First-principles data

compound; theory; minimum atom–atom distance between film and substrate [angstrom]; interface dipole potential [eV]
Fm-3m Ag(110) on Fd-3m ZnAl2O4(110); r2SCAN+rVV10; 2.27; -0.312